DFT-r2SCAN predicts that rhombohedral Pb3Hg2SeTe4 (#166) has a ρ of 8.620 g/cm3, an avg. NN distance r_NN of 3.100 Å, a unit cell dimension a of 4.466 Å, a length of lattice vector c of 53.95 Å and an average distance from the Hg site to its 6 nearest neighbors of 3.084 Å.